DFT results

PtPd₂Au (C2/m, No. 12), (11-20) face, d_slab = 4.2 Å / vdW-DF2 / average DOS within approximately ±0.2 eV of the Fermi level 2.058 states/eV per atom
Mo2AsS2 (P21/m), (010) surface, 4.7 Å film / HSE / average DOS within approximately ±0.2 eV of the Fermi level 0.275 states/eV per atom
Mn3Co4Ga (I4/mmm), (100) surface, 4.0 Å film / r2SCAN+rVV10 / average DOS within approximately ±0.2 eV of the Fermi level 0.735 states/eV per atom / spin polarisation of the electronic states near the Fermi level -43.56 % / largest atomic spin magnetic moment 4.122 μ_B
TbPtP (P-6m2, No. 187) / PBEsol+SOC / average DOS within approximately ±0.2 eV of the Fermi level 2.608 states/eV per atom / largest atomic spin magnetic moment 5.705 μ_B / maximum on-site orbital magnetic moment (absolute value) 1.633 μ_B
Rh2Ni3 (Immm), (001) surface, 6.4 Å film / HSE12s / average DOS within approximately ±0.2 eV of the Fermi level 0.388 states/eV per atom / spin polarisation of the electronic states near the Fermi level -46.17 % / largest atomic spin magnetic moment 1.331 μ_B
Hf₃ZrSeTe₇ (Cm, No. 8), 2D slab, 1-layer / r2SCAN+D3(BJ) / average DOS within approximately ±0.2 eV of the Fermi level 0.140 states/eV per atom
Ti₈Ta (I4/mmm, No. 139) / r2SCAN+D3(BJ)-ATM / average DOS within approximately ±0.2 eV of the Fermi level 1.471 states/eV per atom
Y4CuIn (P21/m), (010) surface, 10.4 Å film / HSE / average DOS within approximately ±0.2 eV of the Fermi level 0.760 states/eV per atom
ZrAgAl (I4mm, No. 107) / r²SCAN / average DOS within approximately ±0.2 eV of the Fermi level 0.432 states/eV per atom / ⟨v_F⟩ 4.903 10⁵ m/s
Mg3Sc4Al (P4/mmm), (110) surface, 4.9 Å film / LDA (remark: doubtful) / average DOS within approximately ±0.2 eV of the Fermi level 1.496 states/eV per atom
RuPdZnGa (F-43m, No. 216), (110) face, d_slab = 8.5 Å / r²SCAN / average DOS within approximately ±0.2 eV of the Fermi level 0.520 states/eV per atom
CsCl-type LaAg, (110) face, d_slab = 8.0 Å / MS0 / average DOS within approximately ±0.2 eV of the Fermi level 0.914 states/eV per atom